First-principles data

We ran hybrid DFT (HSE06) on Y$_{3}$As$_{2}$ (No. 166) and found that its bulk modulus is 60 GPa. We ran DFT (r2SCAN) on KBa2O6I (R-3) (+1.6% uniaxial strain along [11-20], other dimensions held) and found that its energy relative to the unstrained cell is 1.051 meV/atom and its uniaxial stress, positive in tension is 1.747 GPa. We ran MS0 on Y$_{2}$RePt$_{3}$Si$_{4}$ (No. 115) and found that its density of states within about 0.2 eV of the Fermi level is 0.348 states/eV per atom. When NiAgB$_{2}$Cl$_{8}$ (No. 164) is calculated with PBEsol+SOC, the largest spin moment on one atom is 0.893 μB and the largest orbital moment on one atom, in size is 0.246 μB. When Hf2Sn (P63/mmc) is calculated with DFT-PBEsol, the volume is 20.8 Å³/atom. We ran MACE-MPA-0 (machine-learned potential) on Ru3GaGe2 (P6/mmm) and found that its shear modulus (Hill average) is 48.83 GPa, its Young's modulus (Hill average) is 132.3 GPa, its elastic constant C11 is 196.2 GPa, its elastic constant C12 is 124.5 GPa, its elastic constant C13 is 116.2 GPa and its elastic constant C33 is 278.8 GPa. We ran optB86b-vdW+SOC on CoAg (No. 166) (under biaxial strain of +1.6% in the (0001) plane) and found that its density of states within about 0.2 eV of the Fermi level is 1.172 states/eV per atom, its largest spin moment on one atom is 1.738 μB and its largest orbital moment on one atom, in size is 0.100 μB. We ran hybrid DFT (HSE06) on Rb2LiBiF6 (Fm-3m) and found that its formation energy is -2.71 eV/atom.